First-principles data

| crystal | case | functional | remark | result |
|---|---|---|---|---|
| a-SiO2 (4.1 OH/nm²) | MoO2Cl2 adsorbed on a full inhibitor layer of 2,2,6,6-tetramethyl-3,5-heptanedione (enol) (bound by Hthd + OH* → C11H19O2* + H2O; 1.4 per nm²), less one molecule per cell,, in-plane cell area 1.45 nm² | transition-state theory on rev-vdW-DF2//r²SCAN+rVV10 | not checked against measurements; one patch of a glass that a learned potential made; the slab has a lower form; with estimated vibrations | Arrhenius activation energy E_a,des for desorption of the intact molecule, T = 400 °C 0.78 eV; log10(k_des/s⁻¹) for molecular desorption at 250 °C 10.3; log10(k_des/s⁻¹) for molecular desorption at 400 °C 12.0; log10(k_des/s⁻¹) for molecular desorption at 550 °C 13.1 |
| a-Si3N4 with an areal density of 4.3 per nm² for NH2 and 4.3 per nm² for NH | RuO4 adsorbed on a full inhibitor layer of benzenethiol (bound by PhSH + NH2* → C6H5S* + NH3; 3.4 per nm²), in-plane cell area 1.16 nm² | transition-state theory on HSE06-D3(BJ)//r²SCAN+rVV10 | not checked against measurements; one patch of a glass that a learned potential made; the slab has a lower form; with estimated vibrations | Arrhenius activation energy E_a,des for desorption of the intact molecule, T = 250 °C 0.25 eV; log10(k_des/s⁻¹) for molecular desorption at 150 °C 12.4; log10(k_des/s⁻¹) for molecular desorption at 250 °C 13.0 |